Co(CH2CHCH2)(CO)3* dissociation to Co(CH2CHCH2)(CO)2* and CO* on the Si-terminated CoSi2(111) surface at a precoverage of 6.1 I nm⁻², cell cross-section 1.49 nm^2; RPBE//rev-vdW-DF2 (remark: the barrier may be far too high, as the path may not begin at the reactant's lowest pose; the layer rearranges into a higher form than its reference, and a lower one may exist; the search may have missed a lower arrangement of the layer; no saddle was found on the path; it binds differently on the clean surface); change in peak energy of the proposed reaction pathway from the clean surface, both referenced to the gas phase: 0.97 eV
surface reaction RhF4(ads) → RhF3(ads) + F(ads) on Al/Rh-terminated RhAl(110) initially covered with 7.9 C adatoms per nm², cell cross-section 1.01 nm^2; r2SCAN+rVV10//rev-vdW-DF2 (remark: the same calculation in rev-vdW-DF2 missed its lab check on clean surfaces' barriers; the layer has a lower arrangement that the search missed; the surface itself rearranges; counts from the reactant's rearranged layer; may include a further rebuilding of the surface; the layer is metastable; no saddle was found on the path; further bonds break past the saddle); change in peak energy of the proposed reaction pathway from the clean surface, both referenced to the gas phase: -3.11 eV
reaction Pt(CH3)2(CO)2* → Pt(CH3)2(CO)* + CO* on Si-terminated PtSi(011) (axes b < a < c) precovered with 5.7 I per nm², cell cross-section 1.58 nm^2; r2SCAN+rVV10//rev-vdW-DF2 (remark: the same calculation in rev-vdW-DF2 missed its lab check on clean surfaces' barriers; the barrier may be too high, as the path starts above the reactants' lowest state; no saddle was found on the path; it binds differently on the clean surface); change in peak energy of the proposed reaction pathway from the clean surface, both referenced to the gas phase: 1.70 eV
reaction CoCp(CO)2* → CoCp(CO)* + CO* on Co/Si-terminated CoSi(100) precovered with 20.5 Co per nm², cell cross-section 1.56 nm^2; RPBE//rev-vdW-DF2 (remark: may include the slab's own magnetism; no saddle was found on the path; it binds differently on the clean surface); change in peak energy of the proposed reaction pathway from the clean surface, both referenced to the gas phase: -0.44 eV
Al(CH3)2Cl* → Al(CH3)2* + Cl* on Ta-precovered, Al-terminated Al3Ta(110) (17.9 Ta/nm²), cell cross-section 1.4 nm^2; rev-vdW-DF2 (remark: this method missed its lab check on clean surfaces' barriers; the clean surface was searched harder than the layer; no saddle was found on the path; the clean surface's value is doubtful); change in peak energy of the proposed reaction pathway from the clean surface, both referenced to the gas phase: -2.35 eV
Si2H6* → SiH3SiH2* + H* on Cl-precovered, Si-terminated TaSi2(10-12) (9.2 Cl/nm²), cell cross-section 1.53 nm^2; rev-vdW-DF2 (remark: this method missed its lab check on clean surfaces' barriers; the layer has a lower arrangement that the search missed; the surface itself rearranges; counts from the reactant's rearranged layer; the top may be too high, as its layer is in a higher form than the reactant's; may include a further rebuilding of the surface; the layer is metastable; no saddle was found on the path; it binds differently on the clean surface; the clean surface's value is doubtful); change in peak energy of the proposed reaction pathway from the clean surface, both referenced to the gas phase: 2.50 eV
SiH(CH3)3(a) → Si(CH3)3(a) + H(a) on Ru(0001) precovered with 1.3 hexafluoroacetylacetonato ligands/nm², 1.59 nm² cell, hfac: hexafluoroacetylacetonate; optB88-vdW//rev-vdW-DF2 (remark: the same calculation in rev-vdW-DF2 missed its lab check on clean surfaces' barriers; no saddle was found on the path; the clean surface's value is doubtful; the clean surface's cell may differ in width); change in peak energy of the proposed reaction pathway from the clean surface, both referenced to the gas phase: -1.02 eV
reaction Ru(CO)2* → Ru(CO)* + CO* on Ru/Si-terminated CsCl-type RuSi(110) precovered with 8.2 SiCl per nm², cell cross-section 0.97 nm^2; RPBE//rev-vdW-DF2 (remark: the layer has a lower arrangement that the search missed; the barrier may be too high, as the path starts above the reactants' lowest state; the surface itself rearranges; the layer rearranges into a higher form than its reference, and a lower one may exist; the search may have missed a lower arrangement of the layer; the layer is metastable; no saddle was found on the path); change in peak energy of the proposed reaction pathway from the clean surface, both referenced to the gas phase: 1.18 eV